tetragonal GeSi$_{4}$C$_{5}$ in I$\bar{4}$, no. 82 | DFT (PBEsol) (remark: doubtful) | effective mass of electrons 0.29 m₀
rhombohedral GaAlN$_{2}$ in R$\bar{3}$m, no. 166, at 12 GPa | r2SCAN+rVV10 | effective mass of electrons 0.34 m₀